Calculated properties

Crystal & Case & Functional & Remark & Result \\
\hline
a free-standing (001) film of 6 cation layers cut from antipolar orthorhombic (Pbca) ZrO2 & indexed on a 10.1 × 5.3 × 5.1 Å cell, bare, doped with 1 Si for Zr per 53 Å² cell, dopants in the middle layers & PBEsol on r2SCAN+rVV10 geometries & not checked against measurements & ΔE_sol (reactant α-cristobalite, product m-ZrO2) 2.004 eV per Si; absolute difference in vacuum-level step between the doped and undoped films 0.23 eV \\
free-standing (-111) slab of monoclinic (P21/c) Hf0.5Zr0.5O2 with 6 cation layers & Hf and Zr in alternate planes, with 2 H2O taken up on each face, doped with 1 Si for Hf per 44 Å² cell, dopants in the middle layers & r2SCAN+rVV10 & not checked against measurements & ΔE_sol (reactant α-cristobalite, product m-HfO2) 2.087 eV per Si \\
free-standing slab model of the anatase (I41/amd) TiO2 (101) surface containing 6 cation layers & dopants in the surface cation layer: 1 Si for Ti in a bare 2×1 cell of 39 Å² & one-shot HSE06 on r2SCAN+rVV10 orbitals and geometries & not checked against measurements & solution energy (taking up α-cristobalite and giving off rutile TiO2) 1.249 eV per Si \\